First-principles data

Task: estimate the PBEsol result for anatase-type TiO2 with Ti-site co-doping by 2 La and 1 W per 16 formula units (most stable configuration found, fully relaxed cell, P1 symmetry) (remark: not checked against measurements).
Answer: lowest zone-center optical phonon (48-atom cell, no LO-TO splitting) 51 cm-1 and highest zone-center optical phonon (48-atom cell, no LO-TO splitting) 928 cm-1

Task: estimate the PBEsol result for anatase-type TiO2 with Ti-site co-doping by 1 Y and 1 Sb per 16 formula units (most stable configuration found, fully relaxed cell, C2 symmetry) (remark: not checked against measurements).
Answer: lowest zone-center optical phonon (48-atom cell, no LO-TO splitting) 56 cm-1 and highest zone-center optical phonon (48-atom cell, no LO-TO splitting) 826 cm-1

Task: estimate the PBEsol result for B1 SrO with 4 substitutional Mg on the Sr sublattice per 16-formula-unit supercell (SG P1, 1 SQS cell, unstressed) (remark: not checked against measurements).
Answer: lowest zone-center optical phonon (32-atom cell, no LO-TO splitting) 61 cm-1 and highest zone-center optical phonon (32-atom cell, no LO-TO splitting) 494 cm-1

Q: What does PBEsol give for a (100)-oriented TiO2/HfO2 superlattice in the rutile structure (m = 7 and n = 1 cation layers, stress σ = 0, P2) (remark: not checked against measurements; the rutile cell can't hold a distortion that may lower it)?
A: The lowest zone-center optical phonon (48-atom cell, no LO-TO splitting) is 57 cm-1 and the highest zone-center optical phonon (48-atom cell, no LO-TO splitting) is 817 cm-1.